Computed values

Formula	System	Method	Remark	Slab KE at t = 27 fs [eV]	Slab KE at t = 28.2 fs [eV]	Slab KE at t = 122.5 fs [eV]	Slab KE at t = 247.9 fs [eV]	Slab KE at t = 373.3 fs [eV]	Slab KE at t = 498.7 fs [eV]
Si(100)-(2×1), with one H on each dimer atom	one impact of a neutral 50 eV Ar atom, incident along the normal, on a line that passes 1.92 Å from Si 1.2 Å below the top and 0.14 Å from Si 2.5 Å below the top, slab at 0 K, depths below the host's highest atom, negative above it	r2SCAN molecular dynamics	one trajectory, not a mean	4.69	9.73	3.93	4.00	3.29	2.88